DFT results

formula	space group	system	functional	remark	result
CePtZn	Pnma	-	DFT (PBEsol)	-	near-Fermi-level density of states (DOS, window half-width ≈ 0.4 eV) 2.979 states/eV per atom; maximum site-projected spin moment 0.009 Bohr magnetons; spin polarisation near the Fermi level 6.52 %
WCr2	I4/mmm	(001) surface, 4.4 Å film	PET-OMat-S (machine-learned potential)	-	γ<sub>surf</sub> 3.1 J/m²
Cu8 Ge1 Sn1	P422	-	rMS-RPBEl	doubtful: it includes the strain energy of another functional's geometry	ΔH<sub>mix</sub> relative to Cu<sub>4</sub>Ge (P4/nbm) and Cu<sub>4</sub>Sn (P4/nbm) 19.32 meV per atom
Al1 Cu2 Sc1	Fm-3m	-	rVV10	doubtful: it includes the strain energy of another functional's geometry	formation enthalpy -0.4 eV atom⁻¹
Pd3NiSi4	Pm	neutral Ni-on-Pd antisite (site 3 of 3), 32-atom cell	r2SCAN meta-GGA	-	near-Fermi-level density of states (DOS, window half-width ≈ 0.4 eV) 0.289 states/eV per atom
Mo3 O16 W1 Zr2	P1	-	HSE06 hybrid DFT	-	median of the energy distribution of optical transitions 8.393 eV
Ba1 O4 Sr1 Tl4	P2/m	-	r2SCAN+D4	-	directional harmonic mean hole mass ⟨1/m<sub>h</sub>*⟩⁻¹ 0.617 m0
(100)-oriented Ag2 In1 Sr2 surface	P4/mbm	8.1-Å-thick slab	HSE06 hybrid DFT	-	work function φ 2.5 eV
Li2PtO3	C2/m	-	DFT (PBEsol)	-	Debye temperature Θ<sub>D</sub> from the average sound velocity 408.7 K
(010)-oriented Ga1 Ni4 Ta1 surface	C2/m	15.5-Å-thick slab	DFT (PBEsol)	-	γ<sub>surf</sub> 2.7 J/m²
(100)-oriented double perovskite Sr<sub>2</sub>CuOsO<sub>6</sub> surface	-	10.7-Å-thick slab	r2SCAN meta-GGA	doubtful	magnetic moment 0.2 Bohr magnetons per atom
(001)-oriented Pb5 Se4 Te1 surface	I4/mmm	15.4-Å-thick slab	BEEF-vdW	doubtful: it includes the strain energy of another functional's geometry	γ<sub>surf</sub> 0.3 J/m²
(110)-oriented Cr1 Ni4 surface	I4/m	3.9-Å-thick slab	DFT (PBEsol)	-	γ<sub>surf</sub> 3.0 J/m²
BaMoO3	P63/mmc	Sc substituting for Mo, 1 in 8	BEEF-vdW	doubtful: it includes the strain energy of another functional's geometry	energy of substitution -4.2 eV
Co1 Ni1 Si1	Pnma	molybdenum replacing cobalt, substitution level 1/8	DFT (PBEsol)	-	energy of substitution 1.1 eV
As1 S2	C2	two-dimensional (2D) nanosheet, 3 ML	HISS	-	E<sub>vac</sub> − E<sub>VBM</sub> 6.6 eV
(100)-oriented Ge1 Hg1 K2 Se4 surface	I-42m	7.9-Å-thick slab	DFT (PBEsol)	-	γ<sub>surf</sub> 0.2 J/m²
AlB3N4	R3m	(11-20) surface, 6.7 Å film	HSE06 hybrid DFT	-	γ<sub>surf</sub> 1.5 J/m²
LaHO2	P21/m	-	DFT (PBEsol)	-	G<sub>H</sub> 39.49 GPa; Young's modulus (Voigt–Reuss–Hill average) 103.8 GPa; Poisson's ratio (Voigt–Reuss–Hill average) 0.315; speed of sound (longitudinal, polycrystalline) 5.164 km/s; polycrystalline transverse sound velocity 2.686 km/s; Debye temperature Θ<sub>D</sub> from the average sound velocity 380.2 K
(010)-oriented Co1 Ge1 U1 surface	Pnma	6.5-Å-thick slab	rVV10	-	near-Fermi-level density of states (DOS, window half-width ≈ 0.2 eV) 1.381 states/eV per atom; spin polarisation near the Fermi level 55.22 %; maximum site-projected spin moment 1.101 Bohr magnetons
Al5 Pd2 Zr1	I4/mmm	-	EAM (force field)	doubtful: it relaxed to a cell whose proportions differ from the given one's by over 8%	lowest optical phonon frequency at Γ (imaginary shown as negative) 76.62 cm⁻¹
Nb2 S5 Se1 W1	Cm	two-dimensional (2D) nanosheet, thickness 1 layer	PET-OMAD-S (machine-learned potential)	doubtful: it includes the strain energy of another functional's geometry	formation enthalpy -1.0 eV atom⁻¹
Ti2C	I41/amd	Fe substituting for Ti, 1 in 16	DFT (PBEsol)	-	energy of substitution 1.7 eV
I2 In1	-	thin film exposing the (001) face, thickness ≈ 11 Å, Br substituted for the outermost I	HSE06 hybrid DFT	-	E<sub>vac</sub> − E<sub>VBM</sub> 6.5 eV